Compound & Space group & System & Method & Remark & Result \\
\hline
Zr3SiO8 & I-42m & electrons & HSE06 + spin-orbit coupling & - & thermopower S with 1e+18 carriers/cm³ at 300 K -634 uV/K; thermopower S with 1e+19 carriers/cm³ at 300 K -436 uV/K; thermopower S with 1e+20 carriers/cm³ at 300 K -247 uV/K; thermopower S with 1e+21 carriers/cm³ at 300 K -112 uV/K \\
BaTa2N4 & Cc & - & r2SCAN meta-GGA & signs depend on the cell's orientation & Pockels coefficient r11 -4.25 pm/V; Pockels coefficient r23 -2.64 pm/V; Pockels coefficient r42 -1.87 pm/V; Pockels coefficient r31 1.62 pm/V; Pockels coefficient r53 1.44 pm/V; Pockels coefficient r33 0.85 pm/V \\
NaCN2H & Pbcm & - & r2SCAN meta-GGA & - & minimum nitrogen–hydrogen bond distance d_min 1.02 Å; minimum carbon–nitrogen bond distance d_min 1.19 Å; minimum sodium–nitrogen bond distance d_min 2.48 Å \\
IrSi3As2 & P1 & 300 K & r2SCAN meta-GGA & - & 3rd-order/2nd-order force ratio in percent for thermal displacements with classical statistics 14; % of heat-carrying phonon scattering from 4ph processes 3; coherences' conductivity κ_C as a percentage of total lattice thermal conductivity 0.00 \\
WN2 & Fd-3m & - & r2SCAN meta-GGA & - & maximum polar LO phonon wavenumber 1076 cm^-1 \\
MgSiAsP & Cc & electrons & HSE06 + spin-orbit coupling & - & thermopower S with 1e+18 carriers/cm³ at 900 K -519 uV/K; thermopower S with 1e+19 carriers/cm³ at 900 K -324 uV/K; thermopower S with 1e+20 carriers/cm³ at 900 K -164 uV/K \\
Ba2AuAs & Fm-3m & - & r2SCAN+rVV10 & - & vibrational Helmholtz free energy at 50 K 12 meV atom⁻¹; vibrational Helmholtz free energy at 100 K 2 meV atom⁻¹; vibrational Helmholtz free energy at 200 K -35 meV atom⁻¹; vibrational Helmholtz free energy at 298 K -83 meV atom⁻¹; vibrational Helmholtz free energy at 600 K -276 meV atom⁻¹; vibrational Helmholtz free energy at 1000 K -593 meV atom⁻¹ \\
TiAl3-type NbGa3 & - & - & r2SCAN meta-GGA & - & resistivity at 300 K with current parallel to a 25 μΩ-cm; electrical resistivity along the c axis at 300 K 26 μΩ-cm \\
Ba3(PSe4)(PO4) & P-1 & - & r2SCAN meta-GGA & without LO-TO splitting & ω_max(Γ) 1061 cm^-1 \\
La3Os2O10 & C2/m & - & r2SCAN meta-GGA & - & phonon cutoff frequency 759 cm^-1; centroid of the phonon DOS 335 cm^-1; first-moment Debye temperature 642 K; largest phonon band gap 0 cm^-1; zero-point energy (ZPE) 62.3 meV atom⁻¹; gravimetric heat capacity at constant volume (298 K) 0.306 J/(g K) \\
Ag2HgSnS4 & I-42m & - & r2SCAN + spin-orbit coupling & The undoped crystal's own electrons and holes change the coefficient by 10 μV/K or more up to 10¹⁹ per cm³ at 600 K and up to 10²⁰ at 900 K, and the second set's often at heavier doping and lower temperature too. Those values, of which some even have their sign reversed, hang on the gap, and on giving electrons and holes the same relaxation time. r2SCAN usually makes a gap too narrow. HSE06 gives these bands a gap of 0.96 eV & intrinsic S at 300 K -381 uV/K; intrinsic S at 600 K -182 uV/K; intrinsic S at 900 K -122 uV/K \\
RbGdS2 & R-3m & 300 K & r2SCAN+rVV10 & - & upper cut-off frequency enclosing 50% of the integrated spectral thermal conductivity κ(ω) for 100 nm grains 63 cm^-1; upper cut-off frequency enclosing 90% of the integrated spectral thermal conductivity κ(ω) for 100 nm grains 116 cm^-1 \\
Ba3LaScS6 & R-3c & 600 K & r2SCAN+rVV10 & - & lattice contribution to the thermal conductivity along a within one grain of size 100 nm 0.81 W m⁻¹ K⁻¹; κ_L along b in a single 100 nm grain 0.81 W m⁻¹ K⁻¹; intragranular κ_lat along the c axis (grain size 100 nm) 1.1 W m⁻¹ K⁻¹ \\
BiTa2O6F & Imma & electrons & HSE06 + spin-orbit coupling & - & thermopower S with 1e+18 carriers/cm³ at 900 K -671 uV/K; thermopower S with 1e+19 carriers/cm³ at 900 K -474 uV/K; thermopower S with 1e+20 carriers/cm³ at 900 K -285 uV/K; thermopower S with 1e+21 carriers/cm³ at 900 K -134 uV/K \\
defect chalcopyrite CdGa2Se4 & I-4 & holes & r2SCAN + spin-orbit coupling & - & thermopower S with 1e+18 carriers/cm³ at 600 K 663 uV/K; thermopower S with 1e+19 carriers/cm³ at 600 K 466 uV/K; thermopower S with 1e+20 carriers/cm³ at 600 K 280 uV/K; thermopower S with 1e+21 carriers/cm³ at 600 K 124 uV/K \\
Sr2Ca3Bi2Cu4O12 & I4/mmm & - & r2SCAN+rVV10 & - & cell volume per atom 13.3 Å³/atom \\